Calculated properties

adsorbed SOCl$_2$ on a fluorinated monoclinic HfO$_2$ ($\bar{1}$11) surface carrying 18.3 F atoms per nm² (coverage 0.76 per nm², intact) was studied in r2SCAN+rVV10 (remark: the surface is metastable, as it has a lower form; a bond of the surface opens), where its deformation energy of the surface equals 0.44 eV, its adsorbate distortion energy equals 0.06 eV, its E$_{int}$ between the deformed adsorbate and surface equals -1.28 eV, its non-local dispersion part of the adsorption energy equals -0.36 eV, its ΔZPE_ads equals 0.04 eV and its highest harmonic wavenumber of the adsorbate equals 1181 cm⁻¹.
Within r2SCAN+rVV10, MoCl$_5$ on the TiN(111) surface passivated by a complete layer of NH where the next N layer would be (coverage 1.08 per nm², intact) (remark: an idealized termination) is found to have a deformation energy of the surface of 0.13 eV, an adsorbate distortion energy of 0.36 eV, an E$_{int}$ between the deformed adsorbate and surface of -2.95 eV, a non-local dispersion part of the adsorption energy of -0.49 eV, a ΔZPE_ads of 0.00 eV and a highest harmonic wavenumber of the adsorbate of 441 cm⁻¹.